Ca2CuO2Br2 (space group I4/mmm) (at 300 K) was studied in r2SCAN+rVV10, where its lattice thermal conductivity along the a axis equals 4.4 W/(m·K), its b-direction phonon thermal conductivity k_ph equals 4.4 W/(m·K) and its κ_ph ∥ c equals 0.69 W/(m·K). Within hybrid DFT (HSE06), the Ga 2p3/2 XPS peak of tetragonal AgMg2GaTe4 (space group I-42m) is found to have a core-level binding energy referenced to the VBM of 1113.85 eV. Within hybrid DFT (HSE06), orthorhombic BaAu2SnTe4 (space group I222) is found to have an optical permittivity ε_opt of 8.86, a refractive index n of 2.98, a linear birefringence of 0.559, a sub-bandgap reflectance of 0.247 and an electronic polarizability volume of 47.3 Å³ per formula unit. Within HSE06 + spin-orbit coupling, p-type conduction in rhombohedral CaBiO3 (space group R3) is found to have a Seebeck coefficient at 900 K and a carrier concentration of 1e+18 cm⁻³ of 777 uV/K, a Seebeck coefficient at 900 K and a carrier concentration of 1e+19 cm⁻³ of 578 uV/K, a Seebeck coefficient at 900 K and a carrier concentration of 1e+20 cm⁻³ of 380 uV/K and a Seebeck coefficient at 900 K and a carrier concentration of 1e+21 cm⁻³ of 181 uV/K. cubic RbCl (space group Pm-3m) (absolute temperature 300 K) was studied in r2SCAN+rVV10, where its median phonon MFP for thermal transport equals 12 nm, its median speed of heat-carrying phonons equals 2.1 km s⁻¹ and its median lifetime of the phonons responsible for heat conduction equals 5.5 ps. Within DFT (r2SCAN), triclinic Y3BiO7 (space group P-1) is found to have an Y rms displacement from equilibrium along a, ⟨u_a²⟩^(1/2), at 298 K of 0.065 Å, a square root of the b-axis mean-square displacement of Y at 298 K of 0.066 Å, a u_rms,∥c(Y, 298 K) of 0.073 Å, a Bi rms displacement from equilibrium along a, ⟨u_a²⟩^(1/2), at 298 K of 0.052 Å, a square root of the b-axis mean-square displacement of Bi at 298 K of 0.057 Å and a u_rms,∥c(Bi, 298 K) of 0.056 Å. monoclinic Ag5ScF8 (space group C2) was studied in DFT (r2SCAN), where its optical permittivity ε_opt equals 3.18, its refractive index n equals 1.78, its linear birefringence equals 0.067, its sub-bandgap reflectance equals 0.079, its electronic polarizability volume equals 20.6 Å³ per formula unit and its frequency of the highest polar LO mode equals 508 cm⁻¹. Within r2SCAN+rVV10, monoclinic K2MgZr2Se6 (space group C2/m) is found to have a vibrational Helmholtz energy A_vib at 50 K of 25 meV per atom, a vibrational Helmholtz energy A_vib at 100 K of 21 meV per atom, a vibrational Helmholtz energy A_vib at 200 K of -2 meV per atom, a vibrational Helmholtz energy A_vib at 298 K of -36 meV per atom, a vibrational Helmholtz energy A_vib at 600 K of -183 meV per atom and a vibrational Helmholtz energy A_vib at 1000 K of -437 meV per atom. Within DFT (r2SCAN), Heusler Pd2MnSn is found to have a one-dimensional rms displacement of Pd atoms at 298 K of 0.116 Å, a one-dimensional rms displacement of Mn atoms at 298 K of 0.097 Å and a one-dimensional rms displacement of Sn atoms at 298 K of 0.097 Å. Within DFT (r2SCAN), triclinic BaGa2GeS6 (space group P1) is found to have a maximum squared thickness-shear coupling factor of 7.1 %, a maximum effective transverse piezoelectric stress constant of a clamped thin film of 0.46 C/m2 and a largest energy harvesting figure of merit e_31,f²/ε of 1.7 GPa. tetragonal LaOI (space group P4/nmm) (absolute temperature 300 K) was studied in r2SCAN+rVV10, where its phonon frequency at which cumulative κ_lat reaches 50% of the total equals 55 cm⁻¹ and its phonon frequency at which cumulative κ_lat reaches 90% of the total equals 301 cm⁻¹. alpha-GeSe (space group Pnma) (at 300 K) was studied in r2SCAN+rVV10, where its median v_g (heat carriers, lowest-κ direction) equals 1.1 km s⁻¹ and its median phonon lifetime (heat-carrying modes, minimum-κ direction) equals 21 ps.